At the r2SCAN+rVV10 level, the reaction OH(surface) + 1/2 F2(g) → F(surface) + 1/2 O2(g) + 1/2 H2(g) on hydroxylated m-HfO2 (001) surface, bridging OH density 7.6 nm⁻², following replacement of 5.7 OH nm⁻² by F (1.05 nm^2 surface supercell) (remark: not checked against measurements) shows a coverage-averaged reaction energy, 0 → this coverage of -0.71 eV.
According to RPBE//r2SCAN+rVV10, the reaction Cl(g) → Cl(surface) on Cl adsorbed on clean Si(100)-p(2×2) with tilted dimers, 5.1 atoms/nm² (1.18 nm^2 surface supercell) (remark: r2SCAN+rVV10 missed its lab check on metals) has a coverage-averaged reaction energy, 0 → this coverage of -3.66 eV.
According to rev-vdW-DF2//r2SCAN+rVV10, the reaction 1/2 H2(g) → H(surface) on H-covered Cu(111) at a coverage of 9.1 H atoms/nm², starting from the clean surface (0.66 nm^2 surface supercell) (remark: r2SCAN+rVV10 missed its lab check) has a coverage-averaged reaction energy, 0 → this coverage of -0.21 eV and an average reaction energy from 6.1 per nm² to this coverage of -0.20 eV.